First-principles data

Within r2SCAN with semicore states, an O atom (bonded to 1 In and 2 Ga at 1.84 to 2.32 Å) in a-InGaZnO4 (low density, 4.75 g/cc) (defect-free, quenched sample 4) (remark: such values missed their lab check; a learned potential made the glass) is found to have a ¹⁷O QCC (C_Q) of 4.21 MHz.